First-principles data

Crystal	Space group	System	Method	Remark	Result
gas-phase abstraction Cu(P(CH3)3)(acac) + OH → Cu(CH3C(O)CHC(CH2)O)(P(CH3)3) + H2O	-	acac: acetylacetonate	PW6B95-D3(BJ)//ωB97X-D3(BJ)	the same calculation in ωB97M-V missed its lab check on transition metals' reaction enthalpies	molar reaction enthalpy Δ_rH at T = 298 K -98.1 kJ/mol
a-ZrO2/a-Al2O3 stack	-	O atom (bonded to 3 Al at 1.77 to 1.83 Å; 1.9 Å from the defect's centre; 3.2 Å into the amorphous Al2O3 from the interface) at an O vacancy (charge +2; 4.2 Å into the amorphous Al2O3 from the interface) in a stack	r2SCAN ΔSCF on HSE06 geometries	atoms' shifts narrowly missed their lab check; one small model of the interface; includes a wider rearrangement of the stack	XPS binding-energy shift of O 1s from the same atom's defect-free value 0.42 eV
a-In-Zn-O (cation ratio In:Zn = 1:3)	-	O atom (bonded to 1 In and 3 Zn at 1.93 to 2.12 Å), defect-free, quenched sample 6	r2SCAN with semicore states	such values missed their lab check; a learned potential made the glass	C_Q (e²qQ/h) of ¹⁷O 2.15 MHz
a-In-Zn-O (cation ratio In:Zn = 2:1)	-	O atom (of a hydroxyl; neighbours In at 2.19 Å (which has 6 O), In at 2.22 Å (6 O), In at 2.25 Å (6 O); H at 1.012 Å; 1.01 Å from the defect) at interstitial H (charge +1; as a hydroxyl; nearest metals In at 2.6 Å, In at 2.7 Å, In at 2.8 Å, In at 2.9 Å and In at 3.0 Å)	HSE06 on r2SCAN geometries	such values missed their lab check; a learned potential made the glass	C_Q (e²qQ/h) of ¹⁷O -4.27 MHz; quadrupolar asymmetry parameter η_Q 0.27
near-interface V_Ga-H defect in an Al2SiO5/GaN(0001) stack	-	3.5 Å into the GaN from interface 1, the Ga face, (0001), of GaN against Al2SiO5	r2SCAN	one site in one model; the defect moves or rebonds away from this site; includes a wider rearrangement of the stack; the same calculation in HSE06 missed its lab check	thermodynamic charge transition level ε(+2/-1) referenced to the GaN valence band maximum 0.97 eV
CH2* → CH* + H* on Al/Cu-terminated θ-CuAl2(101)	-	-	optB88-vdW//rev-vdW-DF2	the same calculation in rev-vdW-DF2 missed its lab check	activation energy from the adsorbed reactant 1.19 eV
hydroxylated (-111) surface of monoclinic HfO2 with 2.3 terminal and 2.3 bridging OH groups per nm²	-	surface Hf atom (bonded to 6 O; 2.1 Å below the adsorbate-free surface's top heavy atom) beside reacted Ta(NtBu)(NEt2)3 (turned into C16H40N4Ta (with H from the slab, on O)), coverage 0.57 per nm²	PBEsol ΔSCF on r2SCAN+rVV10 geometries	its lab check passed, but had no case like this; its calibration, in a metal, may not carry over; other products may be lower; less sure, as electrons probably drifted into a level that the hole pulls down; less sure for a transition metal in a compound	Hf 4f7/2 binding energy (referenced to the vacuum level of the adsorbate-free surface, calibrated to one measured line) 21.06 eV
ordered Hf0.5Zr0.5O2	Pc, no. 7	Mn_Hf, polar orthorhombic phase, Hf and Zr in alternate (001) planes, charge 0, spin 3/2, about C1 symmetry, nucleus: Hf with 7 O at 2.02 to 2.37 Å, 3.43 Å from the atom with the most spin	DD-PBE0 on HSE06 geometries	-	Voronoi spin population of the atom 0.002 electrons